Simulation summary

With transition-state theory on rev-vdW-DF2//r²SCAN+rVV10, we obtain for the reaction O-H* + MoCl5 → O-MoCl4* + HCl at a full inhibitor layer of (dimethylamino)dimethyl(3,3,3-trifluoropropyl)silane (bound by SiMe2(C2H4CF3)(NMe2) + H* → SiC5H10F3* + C2H7N; 2.1 per nm²) on a-SiO₂ with an OH site density of 4.1 sites/nm² (surface cell area 1.45 nm², p = 10 Pa) (remark: not checked against measurements; an unconfirmed saddle; one patch of a glass that a learned potential made; the slab has a lower form; with estimated vibrations) a log10 of the net rate per site in s⁻¹, ignoring competing reactions (250 °C) of -7.6, a log10 of the net rate per site in s⁻¹, ignoring competing reactions (400 °C) of -6.0 and a log10 of the net rate per site in s⁻¹, ignoring competing reactions (550 °C) of -5.0. With transition-state theory on rev-vdW-DF2//r²SCAN+rVV10, we obtain for the reaction [C5H14NSi]* + Al(iBu)3 → iBu* + [C5H14NSi]Al(iBu)2* (Al(iBu)3 = triisobutylaluminium) at a full inhibitor layer of (dimethylamino)trimethylsilane (bound by SiMe3(NMe2) → SiC5H14N* + ½ H2; 2.0 per nm²) on clean W(110) (surface cell area 1.48 nm², p = 10 Pa) (remark: not checked against measurements; the product can fall back, so it assumes a further step that takes 1 s; with estimated vibrations) a log10 of the net rate per site in s⁻¹, ignoring competing reactions (150 °C) of -27.3, a log10 of the net rate per site in s⁻¹, ignoring competing reactions (250 °C) of -23.0 and a log10 of the net rate per site in s⁻¹, ignoring competing reactions (350 °C) of -21.6. Calculations on the reaction O-[C6H12BO2]* + Hf(NMe2)4 → O-Hf(NMe2)3* + [C6H12BO2]NMe2 (Hf(NMe2)4 = tetrakis(dimethylamido)hafnium) at a full inhibitor layer of pinacolborane (bound by HBpin + H* → BC6H12O2* + H2; 3.3 per nm²) on a-HfO₂ with an OH site density of 6.7 sites/nm² (surface cell area 1.19 nm², p = 10 Pa) with transition-state theory on rev-vdW-DF2//r²SCAN+rVV10 (remark: not checked against measurements; from a constrained structure, not a true saddle; one patch of a glass that a learned potential made; the final products' energy is unknown; with estimated vibrations) yield a log10 of the net rate per site in s⁻¹, ignoring competing reactions (150 °C) of -85.7, a log10 of the net rate per site in s⁻¹, ignoring competing reactions (250 °C) of -70.8 and a log10 of the net rate per site in s⁻¹, ignoring competing reactions (350 °C) of -60.6. Calculations on the reaction Mo(PhEt)* + H2 → MoH(PhEt·H)* on AlN(0001), with NH2 on three in four of the top Al atoms and NH3 on the rest, carrying the product of Mo(PhEt)2 → Mo(PhEt)* + PhEt (surface cell area 1.00 nm², p = 10 Pa) with transition-state theory on HSE06-D3(BJ)//r²SCAN+rVV10 (remark: not checked against measurements; a higher saddle may lie on the way; a lower path may exist; its electronic state is in doubt; the adsorbed and transition states count from slightly different forms of the surface; the path runs on past a lower product; the polar slab has an unscreened field; the precursor's own reaction is doubtful; the product can fall back, so it assumes a further step that takes 1 s; the reference surface relaxed to a lower form; with estimated vibrations) yield a log10 of the net rate per site in s⁻¹, ignoring competing reactions (150 °C) of -17.4, a log10 of the net rate per site in s⁻¹, ignoring competing reactions (250 °C) of -16.0, a log10 of the net rate per site in s⁻¹, ignoring competing reactions (350 °C) of -15.1 and a log10 of the net rate per site in s⁻¹, ignoring competing reactions (450 °C) of -14.4. Calculations on the reaction C2H5S* + H2 → C2H6S + H* at a full inhibitor layer of diethyl sulfide (bound by Et2S → C2H5S* + C2H5*; 2.5 per nm²) on bare Ru(0001) (1.57 nm² cell, gas at 10 Pa) with transition-state theory on rev-vdW-DF2//r²SCAN+rVV10 (remark: r2SCAN+rVV10 missed its lab check on layers' densities and losses; a bond of the adsorbed molecule is much longer than in the gas; the loss may only thin the layer; the reference surface relaxed to a lower form) yield a log10 of the net rate per site in s⁻¹, ignoring competing reactions (150 °C) of -10.9, a log10 of the net rate per site in s⁻¹, ignoring competing reactions (250 °C) of -7.4, a log10 of the net rate per site in s⁻¹, ignoring competing reactions (350 °C) of -5.0 and a log10 of the net rate per site in s⁻¹, ignoring competing reactions (450 °C) of -3.5. Calculations on the reaction [C4H7O]* + Hf(NMe2)4 → NMe2* + [C4H7O]Hf(NMe2)3* (Hf(NMe2)4 = tetrakis(dimethylamido)hafnium) at a full inhibitor layer of butanal (bound by butanal → C4H7O* + ½ H2; 6.1 per nm²), less one molecule per cell, on bare Co(0001) (1.47 nm² cell, gas at 10 Pa) with transition-state theory on rev-vdW-DF2//r²SCAN+rVV10 (remark: not checked against measurements; from a constrained structure, not a true saddle; the final products' energy is unknown; the reference layer relaxed to a lower form; with estimated vibrations) yield a log10 of the net rate per site in s⁻¹, ignoring competing reactions (150 °C) of -47.9, a log10 of the net rate per site in s⁻¹, ignoring competing reactions (250 °C) of -39.7 and a log10 of the net rate per site in s⁻¹, ignoring competing reactions (350 °C) of -34.2. With transition-state theory on HSE06-D3(BJ)//r²SCAN+rVV10, we obtain for the reaction Ru(PhEt)(Et-chd·H)* + H2 → Ru(Et-chd·H)(H2)* + PhEt (with further changes of bonds) on β-Si3N4(0001) with 6.0 OH and 6.0 NH per nm², carrying the product of O-H* + Ru(PhEt)(Et-chd) → O-Ru(PhEt)(Et-chd·H)* (1.50 nm² cell, gas at 10 Pa) (remark: not checked against measurements; a lower path may exist; from a constrained structure, not a true saddle; other bonds change too; the ligand could probably leave far faster unaided; the slab has a lower form; with estimated vibrations) a log10 of the net rate per site in s⁻¹, ignoring competing reactions (150 °C) of -5.9, a log10 of the net rate per site in s⁻¹, ignoring competing reactions (250 °C) of -4.2, a log10 of the net rate per site in s⁻¹, ignoring competing reactions (350 °C) of -3.0 and a log10 of the net rate per site in s⁻¹, ignoring competing reactions (450 °C) of -2.2. Calculations on the reaction C2H3O2* → C2H3O* + O* at a full inhibitor layer of acetic acid (bound by AcOH → C2H3O2* + ½ H2; 6.7 per nm²) on clean Cu(111) (simulation cell cross-section 1.48 nm²) with transition-state theory on optB88-vdW//r²SCAN+rVV10 (remark: r2SCAN+rVV10 missed its lab check on layers' densities and losses; faster ways of decomposing weren't searched; the product can fall back, so it assumes a further step that takes 1 s; the products may lie far above their lowest places; with estimated vibrations) yield a log10 of the net rate per site in s⁻¹, ignoring competing reactions (150 °C) of -26.7, a log10 of the net rate per site in s⁻¹, ignoring competing reactions (250 °C) of -21.6, a log10 of the net rate per site in s⁻¹, ignoring competing reactions (350 °C) of -18.2 and a log10 of the net rate per site in s⁻¹, ignoring competing reactions (450 °C) of -15.7. Calculations on the reaction C2H5S* + H2 → EtSH + H* at a full inhibitor layer of ethanethiol (bound by EtSH → C2H5S* + ½ H2; 5.0 per nm²) on bare (100) face of TiN (surface cell area 1.78 nm², p = 10 Pa) with transition-state theory on r²SCAN+rVV10 (remark: this method missed its lab check on layers' densities and losses; from a constrained structure, not a true saddle; the loss may only thin the layer; with estimated vibrations) yield a log10 of the net rate per site in s⁻¹, ignoring competing reactions (150 °C) of -11.7, a log10 of the net rate per site in s⁻¹, ignoring competing reactions (250 °C) of -8.1, a log10 of the net rate per site in s⁻¹, ignoring competing reactions (350 °C) of -5.6 and a log10 of the net rate per site in s⁻¹, ignoring competing reactions (450 °C) of -3.9. Calculations on the reaction Ru(chd)(CO)2* + H2 → RuH(CO)2(chd·H)* (and then RuC8H10O2 leaves to the gas) on amorphous Al₂O₃ with 7.2 OH/nm² after Ru(chd)(CO)₃ → Ru(chd)(CO)₂* + CO (surface cell area 1.11 nm², p = 10 Pa) with transition-state theory on rev-vdW-DF2//r²SCAN+rVV10 (remark: not checked against measurements; an upper limit; one patch of a glass that a learned potential made; the path runs on past a lower product; the saddle covers only part of the step; the saddle may be that of another motion; the slab has a lower form; with estimated vibrations) yield a log10 of the net rate per site in s⁻¹, ignoring competing reactions (150 °C) of -8.7, a log10 of the net rate per site in s⁻¹, ignoring competing reactions (250 °C) of -5.5, a log10 of the net rate per site in s⁻¹, ignoring competing reactions (350 °C) of -3.4 and a log10 of the net rate per site in s⁻¹, ignoring competing reactions (450 °C) of -1.9. Calculations on the reaction O-[C3H9Si]* + Hf(NMe2)4 → O-Hf(NMe2)3* + [C3H9Si]NMe2 (Hf(NMe2)4 = tetrakis(dimethylamido)hafnium) at a full inhibitor layer of (dimethylamino)trimethylsilane (bound by SiMe3(NMe2) + H* → SiC3H9* + C2H7N; 2.8 per nm²), less one molecule per cell, on hydroxylated wurtzite ZnO(0001) (5.6 bridging OH/nm²) (surface cell area 1.44 nm², p = 10 Pa) with transition-state theory on HSE06-D3(BJ)//r²SCAN+rVV10 (remark: not checked against measurements; an unconfirmed saddle; the polar slab has an unscreened field; with estimated vibrations) yield a log10 of the net rate per site in s⁻¹, ignoring competing reactions (150 °C) of -5.9, a log10 of the net rate per site in s⁻¹, ignoring competing reactions (250 °C) of -5.2 and a log10 of the net rate per site in s⁻¹, ignoring competing reactions (350 °C) of -5.6. Calculations on the reaction MoO2Br* + H2 → MoHO2* + HBr on MoO₂Br₂-reacted amorphous MoO₃ (4.1 OH/nm², molybdenum native-oxide model), i.e. after O-H* + MoO₂Br₂ → O-MoO₂Br* + HBr (surface cell area 1.46 nm², p = 10 Pa) with transition-state theory on rev-vdW-DF2//r²SCAN+rVV10 (remark: not checked against measurements; one patch of a glass that a learned potential made; the precursor's own reaction is doubtful) yield a log10 of the net rate per site in s⁻¹, ignoring competing reactions (150 °C) of -12.4, a log10 of the net rate per site in s⁻¹, ignoring competing reactions (250 °C) of -9.6, a log10 of the net rate per site in s⁻¹, ignoring competing reactions (350 °C) of -7.6 and a log10 of the net rate per site in s⁻¹, ignoring competing reactions (450 °C) of -6.3.